DFT results

When the (001) surface of HfW2Au (P4/nmm) is calculated with r2SCAN+rVV10, the specific surface energy is 1.77 J m⁻².
We ran r2SCAN+rVV10 on AlGaMgTe4 (I-4) and found that its cell volume per atom is 31.8 Å3/atom.
When an interstitial H atom (H_i) in BiCaPd6 (P4/mmm) is calculated with DFT-r2SCAN, the interstitial hydrogen binding energy is 0.59 eV, the relaxation volume of one H interstitial is 3.0 Å^3 and the ΔM_tot of the cell on adding one H atom is 0.00 μB.
When YOBr (P4/nmm) is calculated with DFT-r2SCAN, the cell volume per atom is 21.1 Å3/atom.